According to DFT-PBEsol, Mo7CrN8 (P3m1) (+1.2% biaxial strain in the (0001) plane) has a mean atomic volume of 9.8 Å³ per atom.
At the DFT-r2SCAN level, Al1 In1 N6 Sc4 (Pm, #6) shows a formation enthalpy of -1.60 eV atom⁻¹.